Q: What does HSE give for orthorhombic titanium ruthenium arsenide Ti₅Ru₆As(001) [Immm] (t_film = 6.4 Å)?
A: The theoretical band gap is 0.00 eV.